AcH(CN2) (Cmcm, orthorhombic) by r2SCAN meta-GGA => Bader partial charge averaged over Ac sites 2.25 e, Bader partial charge averaged over C sites 1.72 e, Bader partial charge averaged over N sites -1.65 e, Bader partial charge averaged over H sites -0.68 e
zinc-blende gallium nitride (F-43m, cubic) by r2SCAN meta-GGA => Bader partial charge averaged over Ga sites 1.64 e, Bader partial charge averaged over N sites -1.64 e
Ni9Cr2Nb (P4/mmm, tetragonal) by r2SCAN meta-GGA => Bader partial charge averaged over Nb sites 1.28 e, Bader partial charge averaged over Cr sites 0.83 e, Bader partial charge averaged over Ni sites -0.33 e
DyMg2Cu9 (P63/mmc) by r2SCAN meta-GGA => Bader partial charge averaged over Dy sites 1.60 e, Bader partial charge averaged over Mg sites 1.55 e, Bader partial charge averaged over Cu sites -0.52 e
PdMgSc (P-62m, hexagonal) by r2SCAN meta-GGA => Bader partial charge averaged over Sc sites 1.52 e, Bader partial charge averaged over Mg sites 1.42 e, Bader partial charge averaged over Pd sites -2.94 e
RuDyAsO (P4/nmm, tetragonal) by r2SCAN meta-GGA => Bader partial charge averaged over Dy sites 2.09 e, Bader partial charge averaged over Ru sites -0.23 e, Bader partial charge averaged over As sites -0.45 e, Bader partial charge averaged over O sites -1.40 e
C8H8O (P21/c, monoclinic) by r2SCAN+rVV10 => Bader partial charge averaged over C sites 0.08 e, Bader partial charge averaged over H sites 0.07 e, Bader partial charge averaged over O sites -1.21 e
calcium plumbate (Pbam, orthorhombic) by r2SCAN meta-GGA => Bader partial charge averaged over Ca sites 1.58 e, Bader partial charge averaged over Pb sites 2.05 e, Bader partial charge averaged over O sites -1.30 e
CeCmBr6 (Amm2) by r2SCAN+rVV10 => Bader partial charge averaged over Ce sites 1.96 e, average Bader charge of Cm 1.95 e, Bader partial charge averaged over Br sites -0.65 e
MoCs2OS3 (Pnma, orthorhombic) by r2SCAN+rVV10 => Bader partial charge averaged over Cs sites 0.84 e, Bader partial charge averaged over Mo sites 1.92 e, Bader partial charge averaged over O sites -0.97 e, Bader partial charge averaged over S sites -0.88 e
MnCdH2Cl8 (C2/m, monoclinic) by r2SCAN+U+rVV10 => Bader partial charge averaged over Cd sites 1.23 e, Bader partial charge averaged over Mn sites 1.66 e, Bader partial charge averaged over H sites 0.40 e, Bader partial charge averaged over Cl sites -0.46 e
indium (Fmmm, orthorhombic) by r2SCAN meta-GGA => Bader partial charge averaged over In sites 0.00 e
BaMgSi2 (Pnma) by r2SCAN meta-GGA => Bader partial charge averaged over Ba sites 1.18 e, Bader partial charge averaged over Mg sites 1.49 e, Bader partial charge averaged over Si sites -1.33 e
HgAsS2Br (P21/m, monoclinic) by r2SCAN+rVV10 => Bader partial charge averaged over Hg sites 0.65 e, Bader partial charge averaged over As sites 0.91 e, Bader partial charge averaged over S sites -0.58 e, Bader partial charge averaged over Br sites -0.41 e
URbSbO6 (Imma, orthorhombic) by r2SCAN meta-GGA => Bader partial charge averaged over Rb sites 0.92 e, Bader partial charge averaged over U sites 3.05 e, Bader partial charge averaged over Sb sites 3.12 e, Bader partial charge averaged over O sites -1.18 e
InRhNiSc (F-43m, cubic) by r2SCAN meta-GGA => Bader partial charge averaged over Sc sites 1.57 e, Bader partial charge averaged over Ni sites -0.57 e, Bader partial charge averaged over Rh sites -1.23 e, Bader partial charge averaged over In sites 0.23 e